SevenNet-0 (machine-learned potential) run on Al2 As2 In3 P3 in Cm finished: incompressibility = 61 GPa
PET-OMat-S (machine-learned potential) run on Cd4 Mg1 Te6 Zn1 in Cm finished: incompressibility = 36 GPa